{"formula": "amorphous SiO2 slab with 2.1 –OSiMe3/nm² and 2.1 OH/nm² on its surface", "case": "reacted O3 (turned into CH3O3 (with CH3 from the slab, on Si)), adsorbate coverage of 0.69 per nm²", "xc": "r²SCAN on r²SCAN+rVV10 geometries", "remark": "one small patch, and a learned potential made the glass; the surface is metastable, as it has a lower form; other products may be lower", "ΔE_vac (adsorbate-covered minus adsorbate-free surface) [eV]": 0.34}
{"formula": "a-InGaZnO (In:Ga:Zn = 1:2:1)", "case": "O atom (bonded to 1 Ga and 3 Zn at 1.91 to 2.08 Å), quenched sample no. 5, free of defects", "xc": "r²SCAN with semicore states", "remark": "such values missed their lab check; a learned potential made the glass", "¹⁷O quadrupole coupling constant (C_Q) [MHz]": 1.34}
{"formula": "bare amorphous InGaZnO4", "case": "band of the antisymmetric deformation of CH3 bonded to Al (4 modes per cell) at the reacting site before the step AlMe2* → AlMe* + Me* (earlier: AlMe3 monomer dissociates at its bond to Me), 1.2 nm² cell", "xc": "r²SCAN+rVV10", "remark": "such values missed their lab check in r2SCAN+rVV10; one small patch, and a learned potential made the glass", "ω_harm (lowest mode of the band) [cm^-1]": 1433, "harmonic wavenumber of the highest mode in the band [cm^-1]": 1445}
{"formula": "TaN", "sg": "Fm-3m, cubic", "case": "free-standing 1.32 nm thick (100) film, 6 atomic layers thick, [001] transport direction, T = 300 K", "xc": "RPBE on rescaled r²SCAN geometries", "remark": "not checked against measurements", "ballistic-limit G/W [G₀/nm]": 16.7, "ballistic conductance per unit area [×10¹⁵ S/m²]": 0.970, "conductance per unit cross section relative to bulk in the ballistic limit": 0.668, "(σ/τ)/(σ/τ)_bulk at equal constant τ": 0.527}
{"formula": "GaN(0001), with OH on three in four of the top Ga atoms and H2O on the rest", "case": "recoil ejection of Ga(OH) from the surface, kick along the outward normal to the group Ga(OH) as a whole, which has 3 Ga-N bonds to the surface and whose Ga lies 2.34 Å below the highest atom, 1.05 nm² cell at 0 K, one trajectory after a recoil of 11.01 eV", "xc": "r²SCAN molecular dynamics", "outward z-displacement of Ga(OH) at time 11.8 fs [angstrom]": 0.57, "outward z-displacement of Ga(OH) at time 22.3 fs [angstrom]": 1.02, "outward z-displacement of Ga(OH) at time 37.3 fs [angstrom]": 1.54, "outward z-displacement of Ga(OH) at time 56.8 fs [angstrom]": 2.02, "outward z-displacement of Ga(OH) at time 82.3 fs [angstrom]": 2.52, "outward z-displacement of Ga(OH) at time 112.3 fs [angstrom]": 3.01}
{"formula": "HfZrO4", "sg": "Pc, monoclinic", "case": "substitutional Ga on the Hf site next to an O vacancy defect, polar orthorhombic phase, Hf and Zr in alternate (001) planes, charge +2, spin 1/2, on the O site with 2 Hf and 1 Zr at a mean 2.11 Å, about C1 symmetry, nucleus: Hf with 7 O at 2.01 to 2.41 Å, 2.41 Å from the atom with the most spin", "xc": "HSE06", "net unpaired spin inside the atomic Voronoi polyhedron [electrons]": -0.008, "integrated p spin density inside the atomic PAW sphere [electrons]": -0.001, "d-orbital spin population in the atom's PAW sphere [electrons]": -0.006}
{"formula": "RuSi", "sg": "Pm-3m, cubic", "case": "vacancy-assisted Fe migration, on the Si sublattice, in a pair with one Si vacancy", "xc": "PBEsol on r²SCAN geometries", "remark": "not checked against measurements; activation energies built on it missed their lab check", "migration barrier in all three dimensions [eV]": 3.11, "energy of the highest solute–vacancy exchange transition state above the lowest-energy solute–vacancy pair [eV]": 3.11}
{"formula": "single nickel atom on the (100) face of iridium", "xc": "r²SCAN+rVV10", "remark": "this method missed its lab check on barriers; functionals disagree on its spin", "minimum activation energy for surface diffusion by hopping [eV]": 0.931, "E_a for exchange with a surface atom [eV]": 1.350}
{"formula": "Rh(CH2CHCH2)2 on Rh(100)", "xc": "r²SCAN+rVV10//rev-vdW-DF2", "remark": "the same calculation in rev-vdW-DF2 missed its lab check", "formation energy referenced to solid Rh and gas-phase CH4 and H2 [eV]": 4.12}
{"formula": "zircon-type ZrSiO4", "case": "substitutional Pb on the Si site", "xc": "r²SCAN", "remark": "this charge state isn't settled", "Bader charge on Pb for defect charge state q = +4 [e]": 2.06, "Bader charge on Pb for defect charge state q = +3 [e]": 2.11, "Bader charge on Pb for defect charge state q = 0 [e]": 2.13, "Bader charge on Pb for defect charge state q = -1 [e]": 1.66, "Bader charge on Pb for defect charge state q = -2 [e]": 1.32}
{"formula": "In-Zn-O in the amorphous phase (In:Zn at. ratio 1:3)", "case": "O atom (neighbours Zn at 1.85 Å (which has 3 O), Zn at 1.89 Å (4 O), Zn at 1.89 Å (4 O); 3.74 Å from the defect) at an O vacancy (charge 0; the missing O was bonded to 1 In and 3 Zn; nearest metals Zn at 1.8 Å, Zn at 1.9 Å, In at 2.2 Å, Zn at 2.8 Å and Zn at 3.4 Å)", "xc": "r²SCAN with half a core hole", "remark": "such values missed their lab check; a learned potential made the glass", "ΔE_onset (O K-edge XAS, relative to the same atom without the defect) [eV]": -0.20, "O K-edge NEXAFS centroid shift referenced to the same atom without the defect [eV]": 0.01}
{"formula": "Si vacancy with N in place of C beside it near the interface of SiO2 on the polar faces of 4H-SiC", "case": "in the 4H-SiC, 3.2 Å away from interface 1 with SiO2, Si face (0001)", "xc": "HSE06", "remark": "one site in one model; the defect moves or rebonds away from this site; not checked against measurements", "passivation reaction energy (negative if exothermic) exchanging atoms with N2 molecules and graphite (Fermi level at mid-gap of 4H-SiC) [eV]": -2.42}
{"formula": "In vacancy near the interface of HfO2 on In-terminated InAs(001)", "case": "InAs side of interface 2 between the lower cation-terminated InAs(001) surface and HfO2, depth 0.2 Å, site bonded to 2 As and 3 O", "xc": "r²SCAN", "remark": "one site in one model; includes a wider rearrangement of the stack; the carrier is trapped on other atoms nearby; the defect moves or rebonds away from this site; not converged with the cell's size; the same calculation in HSE06 missed its lab check", "effective correlation energy U_eff at charge state 0 [eV]": -1.63, "effective correlation energy U_eff at charge state -1 [eV]": 1.13}
{"formula": "Ge(100)-p(2×2) (clean, buckled dimers)", "case": "C atom (bonded to 3 H and S) of intact adsorbed MeSH, adsorbate coverage of 0.78 per nm²", "xc": "r²SCAN on r²SCAN+rVV10 geometries", "ground-state Bader charge of C [e]": -0.16}
{"formula": "Si-H bond oxidation by H2O2 with HF in aqueous solution, SiH2(GeH3)-H cluster model of SiGe", "case": "nonconcerted oxidation, 3 additional explicit H₂O, 1 M preformed etchant complex", "xc": "ωB97M-V/SMD//B3LYP-D4", "remark": "this method missed its lab check", "gas-phase electronic term ΔE‡_gas of the Gibbs energy of activation at 25 °C [kJ/mol]": 115.5, "continuum solvation component of the Gibbs free energy barrier at 25 °C [kJ/mol]": -17.9, "ΔZPE term of the free-energy barrier ΔG‡ at 25 °C [kJ/mol]": -2.5, "thermal enthalpy part of the Gibbs energy barrier at 25 °C [kJ/mol]": 0.9, "entropic contribution (−TΔS‡) to the Gibbs free energy of activation at 25 °C [kJ/mol]": 45.0}
{"formula": "fluorinated wurtzite ZnO(10-10), with 11.9 F per nm²", "case": "Cl atom (in Cl3Si; bonded to Si; one of 3 alike) of reacted SiCl4 (split into Cl3Si (on O) and Cl (on Zn)), coverage 0.75 per nm²", "xc": "PBEsol ΔSCF on r²SCAN+rVV10 geometries", "remark": "not checked against measurements; the surface is metastable, as it has a lower form; other products may be lower", "chemical shift ΔE_b of the chlorine 2p3/2 binding energy relative to chlorine bonded to silicon in SiCl4 vapour [eV]": -0.15}
{"formula": "Al on Si's site near the interface of SiO2 on Si3N4", "case": "1.1 Å into the amorphous SiO2 from interface 2, at a site bonded to 1 N + 3 O", "xc": "HISS", "remark": "one site in one model; the same calculation in HSE06 missed its lab check", "Fermi level above the amorphous Si3N4 VBM at which charge states 0 and -1 have equal formation energy [eV]": 0.57}
{"formula": "1.4×10²¹ cm⁻³ Sn-doped InAlP2 (P-4m2 host, In-site dopant fraction 12.5%)", "case": "ordered alloy, neutral dopants in a periodic supercell, undoped r2SCAN lattice parameters, without SOC", "xc": "r²SCAN", "remark": "not checked against measurements", "local spin moment m_Sn [μB]": 0.01, "magnetic moment on the atoms neighboring Sn [μB]": 0.03}
{"formula": "clean Mo(110)", "case": "surface Mo atom (bonded to 10 Mo, and to Zn and C of the adsorbate; 0.1 Å above the adsorbate-free surface's top heavy atom) beside intact adsorbed ZnMe2, adsorbate coverage of 0.89 per nm²", "xc": "r²SCAN on r²SCAN+rVV10 geometries", "remark": "at best metastable, as a reacted form is lower", "ground-state Bader charge of Mo [e]": 0.12, "Bader charge of Mo with the core hole (hole charge included) [e]": -0.33}
{"formula": "a-InGaZnO (In:Ga:Zn = 2:1:3)", "case": "12 Ga atoms, quenched sample no. 5, free of defects", "xc": "LAK on r²SCAN geometries", "remark": "such values missed their lab check; a learned potential made the glass", "average absolute nuclear quadrupole coupling constant C_Q of ⁷¹Ga across all sites [MHz]": 16.8, "⟨abs(C_Q)⟩ of ⁷¹Ga over the 9 sites with 4 Ga–O bonds each [MHz]": 16.5, "⟨abs(C_Q)⟩ of ⁷¹Ga over the 3 sites with 5 Ga–O bonds each [MHz]": 17.4}
{"formula": "a-InGaZnO (In:Ga:Zn = 1:3:2)", "case": "O atom (bonded to 2 Ga and 1 Zn; 3.49 Å from the defect) at interstitial H (charge +1; as a hydroxyl; nearest metals Ga at 2.4 Å, Zn at 2.6 Å, Ga at 2.7 Å, Ga at 2.9 Å and Zn at 3.0 Å)", "xc": "r²SCAN", "remark": "not checked against measurements; a learned potential made the glass; without the cell's charged background, about 0.2 eV higher per unit of positive charge; with the core hole its sign may differ", "initial-state O 1s core-level binding energy shift relative to the O average in the defect-free film [eV]": 0.27, "initial-state oxygen 1s core-electron binding energy minus that of the same atom without the defect [eV]": 0.07}
{"formula": "dissociative electron capture by gaseous SbCl2(NiPr2) to give SbCl(NiPr2) + Cl⁻", "xc": "PBE0-D3(BJ)//ωB97X-D3(BJ)", "remark": "not checked against measurements", "0 K thermochemical limit for the reaction [eV]": -0.02}
{"formula": "gas-phase dissociation S(NMe2)2 → S(NMe2) + NMe2", "xc": "r²SCAN-D4//ωB97X-D3(BJ)", "remark": "not checked against measurements", "bond dissociation energy D_0 [eV]": 1.78}
{"formula": "Al0.25Ga0.75N coherently grown on (0001)-oriented GaN", "case": "interstitial H (charge -1; 2.3 Å into the Al0.25Ga0.75N from the interface at the Ga face (0001) of GaN; nearest its centre are H at 0.0 Å, Al at 1.8 Å and Ga at 1.8 Å) in a stack", "xc": "PBEsol on HSE06 geometries", "remark": "atoms' shifts narrowly missed their lab check; one small model of the interface; the alloy is an ordered stand-in", "defect-induced initial-state Al 2p core-level shift for one atom 1.8 Å from the defect center [eV]": -0.53, "mean initial-state Ga 2p core-level shift (CLS) in binding energy due to the defect for 2 atoms at 1.8 Å from its centre [eV]": -0.65, "initial-state ΔBE(N 1s) due to the defect (avg. of 2 atoms, lower ΔBE of 2 site types 2.3 Å from defect center) [eV]": -0.71, "defect-induced N 1s BE shift without final-state effects (mean of 3 atoms 2.3 Å from the defect center, higher signed value of the 2 site types there) [eV]": -0.48, "defect-induced initial-state N 1s core-level shift for one atom 2.4 Å from the defect center [eV]": -0.67, "mean initial-state Ga 2p core-level shift (CLS) in binding energy due to the defect for 2 atoms at 2.6 Å from its centre [eV]": -0.32}